a Si dangling bond (backed by three O) near the interface of SiO2 on Si0.75Ge0.25(001) strained to Si, 3.6 Å into the amorphous SiO2 from interface 2, total charge 0, reaction: Si• + H2O → Si-OH + H
functional: LC-ωPBE
remark: one path at one site in one model; the bonds that change differ from those named; the released atom ends up bonded, not free; not checked against measurements
energy of the transition state relative to the neutral dangling bond alone and H2O in the gas: 0.64 eV
energy of the final state relative to the neutral dangling bond alone and H2O in the gas: -1.58 eV

Si dangling bond with one Ge, one O and one Si neighbour near the interface of HfO2/SiO2 on (001)-oriented Si0.5Ge0.5 strained to Si, 0.4 Å into the Si0.5Ge0.5 from interface 4, the lower (001) face of Si0.5Ge0.5 against SiO2, total charge 0, reaction: Si• + H2O → Si-OH + H
functional: HSE06
remark: one path at one site in one model; the released atom ends up bonded, not free; not checked against measurements
energy of the transition state relative to the neutral dangling bond alone and H2O in the gas: 0.27 eV
energy of the final state relative to the neutral dangling bond alone and H2O in the gas: -1.33 eV

Si DB backed by three Si atoms near the Si(001)/SiO2 interface, interface model 3, 0.8 Å into the Si from interface 2, total charge 0, reaction: Si• + H2O → Si-OH + H
functional: LC-ωPBE
remark: one path at one site in one model; the bonds that change differ from those named; the released atom ends up bonded, not free; not checked against measurements
energy of the transition state relative to the neutral dangling bond alone and H2O in the gas: 1.28 eV